Simulation summary

scheelite-type yttrium orthovanadate was studied in r2SCAN, where its net magnetic moment μ equals 0.0 μB/atom.

Fe₂LiGe(001) (Pmmn) was studied in r2SCAN, where its vacuum work function equals 3.8 eV.

AlAu₆Si (I4̄2m) was studied in r2SCAN, where its E_form equals 0.0 eV atom⁻¹.

Within r2SCAN, In2HfO5 (P21/c) is found to have an E_form of -2.5 eV atom⁻¹.